Task: estimate the r2SCAN+U result for Na4CrV3O8 [C2/m].
Answer: effective density of valence states at 300 K 1.4e+20 per cm³, distance to the next valence band of its spin 0.00 eV and distance to the valence top of the other spin 0.04 eV

Q: What does r2SCAN+U+rVV10 shifted to the HSE06 gap give for Rb3Mn2PdCl9 [P-3m1]?
A: The calculated onset above band gap is 0.12 eV, the onset of direct absorption at 10 per μm is 2.84 eV, the direct absorption at 589 nm is 0.00 per μm and the efficiency of an ideal solar cell 0.5 μm thick by direct absorption is 14.2 %.

Task: estimate the r2SCAN result for W2NiB2 [P4/mbm].
Answer: reflectance (450 nm) 50 %, reflectance (550 nm) 53 %, reflectance (633 nm) 58 % and reflectance (650 nm) 58 %

Task: estimate the r2SCAN result for Y2Si4CN6 [P21/c].
Answer: elastic constant (C46) 1.0 GPa

Task: estimate the r2SCAN result for CaTi2TeO8 [C2/m].
Answer: bulk over shear modulus 1.49, longitudinal sound speed 6.37 km/s, transverse sound speed 3.79 km/s, mean sound speed 4.20 km/s, Debye temperature 544 K and minimum lattice thermal conductivity 1.5 W/(m K)

Q: What does r2SCAN+rVV10 give for RbMgPdCl6 [C2]?
A: The energy above hull is 73 meV/atom, the cohesive energy is 3.20 eV/atom and the density is 2.82 g/cm³.

Task: estimate the r2SCAN+rVV10 result for RbPaBr5 [C2/c].
Answer: mean electron mass 14.00 electron masses

Q: What does r2SCAN+rVV10 give for ZrTaSe4 [C2/m]?
A: The resistivity times mean free path along worst axis is 198 ×10⁻¹⁶ Ω m².

Q: What does r2SCAN give for Ba2PdIn2 [C2/m]?
A: The permittivity at 633 nm (ε1) is -3.8 and the permittivity at 633 nm (ε2) is 11.

Task: estimate the r2SCAN result for MgHf4Se8 [C2/m].
Answer: field gradient Vzz (Mg) -0.70 ×10²¹ V/m², field gradient's asymmetry (Mg) 0.04, quadrupole coupling size (Mg) 3.37 MHz and highest NQR line (Mg) 1.01 MHz

Q: What does r2SCAN give for NdCu2Ge2 [I4/mmm]?
A: The plasma frequency is 5.15 eV, the rms Fermi velocity is 8.65 ×10⁵ m/s and the resistivity times mean free path is 16.4 ×10⁻¹⁶ Ω m².

Q: What does r2SCAN give for La3AuSnS7 [P63]?
A: The elastic constant (C11) is 108 GPa, the elastic constant (C12) is 36.9 GPa, the elastic constant (C13) is 46.8 GPa, the elastic constant (C33) is 83.7 GPa and the elastic constant (C44) is 32.4 GPa.

Q: What does r2SCAN give for NbVW6 [P4/mmm]?
A: The states at the Fermi level is 0.39 per eV per atom.

Task: estimate the r2SCAN result for TiCoRuGa [F-43m].
Answer: colour CIELAB (L*) 76, colour CIELAB (a*) 4, colour CIELAB (b*) -5 and colour CIELAB (C*) 6

Task: estimate the r2SCAN+U result for Sr4CuFe3O12 [Im-3m].
Answer: site moments (Cu) -0.39 μB and site moments (Fe) 3.26 μB

Q: What does r2SCAN+U shifted to the HSE06 gap give for Y2CoPdO6 [P21/c]?
A: The calculated onset above band gap is 0.23 eV, the onset of direct absorption at 10 per μm is 2.69 eV, the direct absorption at 589 nm is 0.00 per μm and the efficiency of an ideal solar cell 0.5 μm thick by direct absorption is 9.8 %.

Task: estimate the r2SCAN+rVV10 result for PaCBr [C2/m].
Answer: nearest neighbours (C–C) 1.43 Å, nearest neighbours (Pa–C) 2.28 Å and nearest neighbours (Pa–Br) 2.97 Å

Q: What does r2SCAN give for La2RhAg2 [C2/m]?
A: The electrons per atom (filled shells, Ag 4d) is 9.7 and the band centre from the Fermi level (filled shells, Ag 4d) is -5.06 eV.

Q: What does r2SCAN+U give for Na4CoO4 [P-1]?
A: The elastic constant (C24) is 4.8 GPa, the elastic constant (C25) is 6.5 GPa, the elastic constant (C26) is 2.5 GPa, the elastic constant (C34) is -9.8 GPa, the elastic constant (C35) is 3.8 GPa and the elastic constant (C36) is 1.6 GPa.

Q: What does r2SCAN+U+rVV10 give for C14H18N2Ni2O14 [P-1]?
A: The quadrupole coupling size (Ni) is 14.9 MHz and the highest NQR line (Ni) is 7.44 MHz.

Task: estimate the r2SCAN result for La3Pd7Ag2 [R-3m].
Answer: shear modulus 29.3 GPa, Young's modulus 81.0 GPa, Poisson ratio 0.38, density 9.68 g/cm³, hydrostatic bulk modulus 115 GPa and universal anisotropy index 1.4

Q: What does r2SCAN give for BaSr2CaNi [P4/mmm]?
A: The calculated band gap is 0.00 eV.

Q: What does r2SCAN give for Pd7Zn [Fm-3m]?
A: The shear modulus is 50.8 GPa, the Young's modulus is 139 GPa, the Poisson ratio is 0.37, the density is 11.4 g/cm³, the hydrostatic bulk modulus is 179 GPa and the universal anisotropy index is 1.4.

Task: estimate the r2SCAN+rVV10 result for LiBaTe2 [P4/nmm].
Answer: plasma frequency 4.31 eV, rms Fermi velocity 13.7 ×10⁵ m/s, resistivity times mean free path 36.3 ×10⁻¹⁶ Ω m², lowest plasma frequency 0.12 eV, highest plasma frequency 5.27 eV and resistivity times mean free path along best axis 24.2 ×10⁻¹⁶ Ω m²

Q: What does HSE06 give for Mn3O5 [P-1]?
A: The sizes of the largest moments within atomic spheres (Mn) is 3.42 μB.

Q: What does r2SCAN give for Hf2MnCo [P4/mmm]?
A: The elastic constant (C11) is 318 GPa, the elastic constant (C12) is 87.1 GPa, the elastic constant (C13) is 87.6 GPa, the elastic constant (C33) is 275 GPa, the elastic constant (C44) is 64.3 GPa and the elastic constant (C66) is 67.7 GPa.

Task: estimate the r2SCAN+U result for CaLa2CrO6 [P-1].
Answer: shear modulus 45.2 GPa, Young's modulus 123 GPa, Poisson ratio 0.36, density 5.88 g/cm³, hydrostatic bulk modulus 142 GPa and universal anisotropy index 6.8

Task: estimate the r2SCAN result for Sr2RhIrGa4 [Amm2].
Answer: elastic constant (C11) 103 GPa, elastic constant (C12) 78.8 GPa, elastic constant (C13) 33.9 GPa, elastic constant (C22) 137 GPa, elastic constant (C23) 27.6 GPa and elastic constant (C33) 84.8 GPa

Task: estimate the r2SCAN shifted to the HSE06 gap + SOC result for NaBi3O2(PO4)2 [P1].
Answer: refractive index at 589 nm (at 37° from b) 2.03, refractive index at 589 nm (at 21° from c) 2.04 and refractive index at 589 nm (at 15° from a) 2.10

Q: What does r2SCAN+U+rVV10 give for Cs4MnGe3Br12 [Im-3m]?
A: The electrons per atom (filled shells, Ge 4p) is 1.7, the electrons per atom (filled shells, Br 4p) is 5.5 and the band centre from the valence band top (filled shells, Br 4p) is -2.66 eV.

Q: What does r2SCAN give for BaAu6Ge3 [R3]?
A: The absorption of a small sphere in water (400 to 700 nm) is 17 μm²/μm³ and the absorption of a small sphere in water (700 to 1350 nm) is 5.3 μm²/μm³.

Q: What does HSE06 give for Na2TlMnI6 [R3]?
A: The sizes of the largest moments within atomic spheres (Mn) is 4.57 μB and the sizes of the largest moments within atomic spheres (Tl) is 0.20 μB.